substrate-free ZrO2 film with a thickness of 12 cation layers, cut parallel to the (011) plane of the polar Pca21 crystal, spontaneous polarization along c, positive termination takes up 1 OH⁻ and negative termination 1 H⁺, both per 38 Å²; PBEsol on r2SCAN+rVV10 geometries (remark: not checked against measurements; the bare film is only metastable); reaction energy relative to the bare film per pair of charges added to the surfaces, with uptake of H2O (negative if favorable): -3.497 eV
freestanding (101)-oriented nonpolar Pbcn Hf0.5Zr0.5O2 thin film with a thickness of 8 cation layers, 4.9 x 5.7 x 5.2 Å reference cell for hkl, interleaved Hf and Zr planes, top and bottom surfaces each with 3 H2O adsorbed per 41 Å² cell; LDA on r2SCAN+rVV10 geometries (remark: the same calculation in r2SCAN+rVV10 missed its lab check; the bare film is only metastable); integral adsorption energy per H2O, starting from the uncovered film (negative for exothermic uptake): -1.682 eV
freestanding HfO2 membrane with (112) faces and 8 cation layers, derived from the tetragonal P42/nmc polymorph, Miller indices referred to a 3.6 × 3.6 × 5.2 Å cell, 3 NH3 adsorbed per 36 Å² surface cell on each side; one-shot HSE06 on r2SCAN+rVV10 orbitals and geometries (remark: not checked against measurements; the film left that phase as it relaxed, and what it became depends on the search; the bare film is only metastable); integral adsorption energy per NH3, starting from the uncovered film (negative for exothermic uptake): -1.251 eV